Pb4AsP3 [P-3]
functional: r²SCAN+rVV10
incompressibility: 27 GPa